CaPdAl4 in Cmcm by r2SCAN -> unscreened plasma energy of free electrons 5.34 eV, least unscreened plasma energy over polarisations 3.96 eV, lowest plasmon 14.46 eV, plasmonic quality −ε1/ε2 at 633 nm 0.27, sunlight absorbed by an opaque piece 33 %, daylight through a 10 nm film 20 %